Simulation summary

* Eu-doped monoclinic Hf$_{0.5}$Zr$_{0.5}$O$_{2}$ (P21/c) with Eu on 12.5% of cation sites and charge-compensating vacancies on 3.12% of O sites, fully relaxed, single Hf$_{14}$Zr$_{14}$Eu$_{4}$O$_{62}$ SQS: r2SCAN+rVV10 mean Born charge of europium 4.02 e, mean Born charge of hafnium 5.12 e, mean Born charge of zirconium 5.19 e, mean Born charge of oxygen -2.59 e